Calculated properties

Task: estimate the r²SCAN+SOC result for Fr2Li3GaO4 (Ibam).
Answer: electronic band gap at the r2SCAN+SOC level 3.98 eV

Task: estimate the r²SCAN+SOC result for cadmium orthogermanate (No. 70).
Answer: electronic band gap at the r2SCAN+SOC level 1.65 eV
Experiment gives Cd2GeO4 (amorphous) an optical gap of 3.4 eV.